Simulation summary

[r²SCAN+rVV10] silylated a-SiO2 (OSiMe3: 2.1 nm⁻², OH: 2.1 nm⁻²), etch step (*O)3Si(OH) + HF(g) + NH3(g) → (*O)3SiF + H2O(g) + NH3(g) (HF replacing OH, with NH3 as the proton's relay), reaction site: Si, initial bonds to O: 1.60, 1.61, 1.62 and 1.65 Å, bond broken: 1.62 Å, cell area: 1.45 nm² (remark: one patch of a glass that a learned potential made; one site of one small amorphous model): change in perpendicular dipole moment per cell from the starting surface to the end of the step (positive towards the vacuum, any evolved gas removed) = 0.15 e Å
[r²SCAN+rVV10] Si(110) with a monolayer of H (one on each outermost Si atom), etch step H2O2(g) → H2O (near the surface, with no covalent bond to it) + O (on the site's own Si and its neighbour Si), with the surface's Si-Si (the named bond) parted (the first reaction of H2O2 near the Si-Si chain bond of (*Si)(*SiH)2Si(OH)), 1.25 nm² surface cell: change in outward dipole moment per cell from the initial surface to the adsorbed products = -0.39 e Å